- F-decorated O vacancy near the interface of amorphous SiO₂ on amorphous InGaZnO₄, 0.3 Å into the a-SiO₂ from interface 1: HSE06 (remark: one site in one model; shallow levels aren't counted) stable charge state across the a-InGaZnO₄ band gap 1 e